Calculated properties

Within PBEsol, Cu2 Fe1 S1 Se2 [P3m1] is found to have a lattice parameter a of 3.757 Å and a c lattice constant of 17.22 Å.
Within PBEsol, PtBiSb [R3] is found to have a lattice parameter a of 9.314 Å and a c lattice constant of 11.44 Å.
Within PBE, Re1 S1 Te1 [I-4m2] is found to have a lattice parameter a of 7.199 Å and a c lattice constant of 10.18 Å.
Within r2SCAN, In4S5Se [C2] is found to have a lattice parameter a of 11.55 Å, a b-axis lattice constant of 6.645 Å and a c lattice constant of 7.147 Å.